Calculated properties

According to LC-ωPBE, a Cl dopant on a Si site in pyrite-type SiN2 (site fraction 1/16) has a theoretical gap between filled and empty levels of 5.981 eV, a net spin moment of the cell of 1 μB and a largest spin moment on one atom of 0.274 μB.

At the r²SCAN level, a Sb dopant on a Se site (next to 3 Mg and 1 Zn) in magnesium cadmium zinc selenide Mg2CdZn2Se5 (Imm2) (doped with 2.86% antimony) shows a lattice constant a of 4.121 Å, a lattice constant b of 20.79 Å, a lattice constant c of 5.951 Å, a mean distance from the doped site to its 4 nearest neighbours of 2.734 Å and a change in volume per atom of 0.812 %.